Simulation summary

Ag2ZnAlTe4 (space group I-4), Al-site Ge, 1/4 substitution / DFT (PBEsol) / energy of substitution: 0.6 eV
Ag5ZnIn (space group P4/mmm), In-site Sn, 1/4 substitution / DFT (r2SCAN) / energy of substitution: 0.3 eV
CaAgZnSi2 (space group I-4m2), Ag-site Mg, 1/5 substitution / DFT (r2SCAN) / energy of substitution: 0.0 eV
LaPt6Ge3Si (space group P-6m2), Au substituting for Pt (11-fold site), 1 in 18 / BEEF-vdW / energy of substitution: 1.2 eV
VPt4SSe9 (space group P3m1), Se-site Sb (site 8 of 9), 1/27 substitution / r2SCAN+D3(BJ) (remark: doubtful: the cells may differ in a second way, such as a distortion that only some of them made, so their differences needn't come from the stated change) / energy of substitution: 0.5 eV
PbSnSSe (space group P2_1/m), Se-site P, 1/8 substitution / DFT (r2SCAN) (remark: doubtful) / energy of substitution: 1.4 eV
Mg2YCu2Ge2 (space group R-3m), Ge-site Si, 1/14 substitution / hybrid DFT (HSE06) (remark: doubtful: it includes the strain energy of another functional's geometry) / energy of substitution: 0.1 eV
YScIn6 (space group P4/mmm), Ge substituting for In (next to 8 In and 4 Y), 1 in 24 / DFT (r2SCAN) / energy of substitution: 0.2 eV